Calculated properties

| Formula | Symmetry | System | Theory | Remark | Substitution energy E_sub [eV] |
|---|---|---|---|---|---|
| CuYO3 | #62 | Ca substitutional on Y, 1 in 8 | DFT-r2SCAN | doubtful | 4.02 |